First-principles data

* tetragonal Zr2PdH2 in I4/mmm: DFT (r2SCAN) interband part of Im ε(ω) at a photon energy of 3 eV 8.1, interband part of Im ε(ω) at a photon energy of 5 eV 10
* tetragonal ScPd6Zn in P4/mmm: DFT (r2SCAN) interband part of Im ε(ω) at a photon energy of 3 eV 17, interband part of Im ε(ω) at a photon energy of 5 eV 5.9
* tetragonal HfRh2Au in P4/mmm: DFT (r2SCAN) interband part of Im ε(ω) at a photon energy of 0.5 eV 23, interband part of Im ε(ω) at a photon energy of 0.75 eV 27, interband part of Im ε(ω) at a photon energy of 1 eV 19, interband part of Im ε(ω) at a photon energy of 1.25 eV 17, interband part of Im ε(ω) at a photon energy of 1.5 eV 14, interband part of Im ε(ω) at a photon energy of 2 eV 23
* orthorhombic TiTa5Ru6 in Immm: DFT (r2SCAN) interband part of Im ε(ω) at a photon energy of 3 eV 28, interband part of Im ε(ω) at a photon energy of 5 eV 16
* rhombohedral Hf2V3Rh in R-3m: DFT (r2SCAN) interband part of Im ε(ω) at a photon energy of 0.5 eV 83, interband part of Im ε(ω) at a photon energy of 0.75 eV 79, interband part of Im ε(ω) at a photon energy of 1 eV 50, interband part of Im ε(ω) at a photon energy of 1.25 eV 46, interband part of Im ε(ω) at a photon energy of 1.5 eV 49, interband part of Im ε(ω) at a photon energy of 2 eV 29
* orthorhombic Y3RhIr2ZnIn2 in Amm2: DFT (r2SCAN) interband part of Im ε(ω) at a photon energy of 0.5 eV 105, interband part of Im ε(ω) at a photon energy of 0.75 eV 64, interband part of Im ε(ω) at a photon energy of 1 eV 32, interband part of Im ε(ω) at a photon energy of 1.25 eV 31, interband part of Im ε(ω) at a photon energy of 1.5 eV 27, interband part of Im ε(ω) at a photon energy of 2 eV 17
* ScNiAl2 in Cmcm: DFT (r2SCAN) interband part of Im ε(ω) at a photon energy of 0.5 eV 34, interband part of Im ε(ω) at a photon energy of 0.75 eV 27, interband part of Im ε(ω) at a photon energy of 1 eV 18, interband part of Im ε(ω) at a photon energy of 1.25 eV 38, interband part of Im ε(ω) at a photon energy of 1.5 eV 30, interband part of Im ε(ω) at a photon energy of 2 eV 19
* cubic CdPd3O4 in Pm-3n: DFT (r2SCAN) interband part of Im ε(ω) at a photon energy of 3 eV 8.9, interband part of Im ε(ω) at a photon energy of 5 eV 5.2
* orthorhombic Y6Cu5Zn in Cmmm: DFT (r2SCAN) interband part of Im ε(ω) at a photon energy of 0.5 eV 53, interband part of Im ε(ω) at a photon energy of 0.75 eV 52, interband part of Im ε(ω) at a photon energy of 1 eV 33, interband part of Im ε(ω) at a photon energy of 1.25 eV 15, interband part of Im ε(ω) at a photon energy of 1.5 eV 8.5, interband part of Im ε(ω) at a photon energy of 2 eV 6.9
* monoclinic ordered IrSn0.75Si0.25 in Pm: DFT (r2SCAN) interband part of Im ε(ω) at a photon energy of 3 eV 11, interband part of Im ε(ω) at a photon energy of 5 eV 11
* TiSnS4 in C2/m: r2SCAN+rVV10 interband part of Im ε(ω) at a photon energy of 0.5 eV 0.02, interband part of Im ε(ω) at a photon energy of 0.75 eV 0.16, interband part of Im ε(ω) at a photon energy of 1 eV 1.2, interband part of Im ε(ω) at a photon energy of 1.25 eV 8.0, interband part of Im ε(ω) at a photon energy of 1.5 eV 9.0, interband part of Im ε(ω) at a photon energy of 2 eV 8.9
* Sc2Ga3 in Fdd2: DFT (r2SCAN) interband part of Im ε(ω) at a photon energy of 0.5 eV 69, interband part of Im ε(ω) at a photon energy of 0.75 eV 42, interband part of Im ε(ω) at a photon energy of 1 eV 35, interband part of Im ε(ω) at a photon energy of 1.25 eV 32, interband part of Im ε(ω) at a photon energy of 1.5 eV 31, interband part of Im ε(ω) at a photon energy of 2 eV 20
* hexagonal divanadium nitride: DFT (r2SCAN) interband part of Im ε(ω) at a photon energy of 0.5 eV 49, interband part of Im ε(ω) at a photon energy of 0.75 eV 52, interband part of Im ε(ω) at a photon energy of 1 eV 49, interband part of Im ε(ω) at a photon energy of 1.25 eV 40, interband part of Im ε(ω) at a photon energy of 1.5 eV 30, interband part of Im ε(ω) at a photon energy of 2 eV 31
* tetragonal Zr2AgIn in I4/mmm: DFT (r2SCAN) interband part of Im ε(ω) at a photon energy of 0.5 eV 37, interband part of Im ε(ω) at a photon energy of 0.75 eV 35, interband part of Im ε(ω) at a photon energy of 1 eV 26, interband part of Im ε(ω) at a photon energy of 1.25 eV 18, interband part of Im ε(ω) at a photon energy of 1.5 eV 16, interband part of Im ε(ω) at a photon energy of 2 eV 14
* Co4Pt3 in I4/mmm: DFT (r2SCAN) interband part of Im ε(ω) at a photon energy of 3 eV 12, interband part of Im ε(ω) at a photon energy of 5 eV 5.7
* tetragonal Hf5PtZn4 in P4/mmm: DFT (r2SCAN) interband part of Im ε(ω) at a photon energy of 3 eV 13, interband part of Im ε(ω) at a photon energy of 5 eV 9.4
* monoclinic Y3Se2S2 in C2/m: r2SCAN+rVV10 interband part of Im ε(ω) at a photon energy of 0.5 eV 5.7, interband part of Im ε(ω) at a photon energy of 0.75 eV 3.4, interband part of Im ε(ω) at a photon energy of 1 eV 3.2, interband part of Im ε(ω) at a photon energy of 1.25 eV 2.2, interband part of Im ε(ω) at a photon energy of 1.5 eV 0.95, interband part of Im ε(ω) at a photon energy of 2 eV 0.61
* BaAu2AlSe4 in I222: r2SCAN+rVV10 interband part of Im ε(ω) at a photon energy of 0.5 eV 4.5, interband part of Im ε(ω) at a photon energy of 0.75 eV 7.8, interband part of Im ε(ω) at a photon energy of 1 eV 7.4, interband part of Im ε(ω) at a photon energy of 1.25 eV 4.4, interband part of Im ε(ω) at a photon energy of 1.5 eV 3.3, interband part of Im ε(ω) at a photon energy of 2 eV 1.9
* SrRh6Sb4 in P-6m2: DFT (r2SCAN) interband part of Im ε(ω) at a photon energy of 3 eV 12, interband part of Im ε(ω) at a photon energy of 5 eV 7.3
* trigonal ordered Ba0.5Sr0.5CuSb in P-3m1: r2SCAN+rVV10 interband part of Im ε(ω) at a photon energy of 0.5 eV 0.13, interband part of Im ε(ω) at a photon energy of 0.75 eV 0.01, interband part of Im ε(ω) at a photon energy of 1 eV 0.08, interband part of Im ε(ω) at a photon energy of 1.25 eV 0.59, interband part of Im ε(ω) at a photon energy of 1.5 eV 5.3, interband part of Im ε(ω) at a photon energy of 2 eV 19
* hexagonal LaNi6As4 in P-6m2: DFT (r2SCAN) interband part of Im ε(ω) at a photon energy of 3 eV 14, interband part of Im ε(ω) at a photon energy of 5 eV 9.8
* monoclinic PdTeSe in P21/m: DFT (r2SCAN) interband part of Im ε(ω) at a photon energy of 0.5 eV 59, interband part of Im ε(ω) at a photon energy of 0.75 eV 55, interband part of Im ε(ω) at a photon energy of 1 eV 54, interband part of Im ε(ω) at a photon energy of 1.25 eV 38, interband part of Im ε(ω) at a photon energy of 1.5 eV 30, interband part of Im ε(ω) at a photon energy of 2 eV 23
* orthorhombic ordered ZnGa1.5Al0.5 in Cmmm: DFT (r2SCAN) interband part of Im ε(ω) at a photon energy of 0.5 eV 48, interband part of Im ε(ω) at a photon energy of 0.75 eV 19, interband part of Im ε(ω) at a photon energy of 1 eV 34, interband part of Im ε(ω) at a photon energy of 1.25 eV 43, interband part of Im ε(ω) at a photon energy of 1.5 eV 36, interband part of Im ε(ω) at a photon energy of 2 eV 23
* hexagonal CaRh4Ga6 in P-6m2: DFT (r2SCAN) interband part of Im ε(ω) at a photon energy of 0.5 eV 76, interband part of Im ε(ω) at a photon energy of 0.75 eV 62, interband part of Im ε(ω) at a photon energy of 1 eV 67, interband part of Im ε(ω) at a photon energy of 1.25 eV 43, interband part of Im ε(ω) at a photon energy of 1.5 eV 26, interband part of Im ε(ω) at a photon energy of 2 eV 18